Simulation summary

formula, symmetry, functional, result
cubic Hf₆Pd₇Al₁₆, No. 225, r²SCAN, density ρ 8.00 g/cc; energy above the convex hull of competing phases -28 meV per atom; cohesive energy 5.04 eV/atom; electronic DOS g(EF) 0.22 per eV per atom
monoclinic Ba₂Ir₂Al, No. 15, r²SCAN, density ρ 9.09 g/cc; energy above the convex hull of competing phases 152 meV per atom; cohesive energy 4.80 eV/atom; electronic DOS g(EF) 0.42 per eV per atom
triclinic PtGa₅Al₃O₁₄, No. 1, r²SCAN, density ρ 6.45 g/cc; energy above the convex hull of competing phases 34 meV per atom; cohesive energy 5.32 eV/atom
CoPdO2, C2/m, r2SCAN+U, density ρ 7.55 g/cc; energy above the convex hull of competing phases 161 meV per atom
monoclinic ordered Ba₀.₅Sr₁.₅Ge, No. 11, r²SCAN, density ρ 4.30 g/cc; energy above the convex hull of competing phases 2 meV per atom; cohesive energy 3.18 eV/atom
tetragonal Ta₂W₂Pt, No. 129, revTPSS, density ρ 18.84 g/cc; electronic DOS g(EF) 0.46 per eV per atom
Lu6Y6Ni2CuGa3Ge6, Pm, r²SCAN, density ρ 7.59 g/cc; energy above the convex hull of competing phases 73 meV per atom; cohesive energy 4.75 eV/atom; electronic DOS g(EF) 0.47 per eV per atom
Hf4Nb8TlSi12Sb8Te4, Cm, r2SCAN+rVV10, density ρ 7.63 g/cc; cohesive energy 5.26 eV/atom; electronic DOS g(EF) 0.24 per eV per atom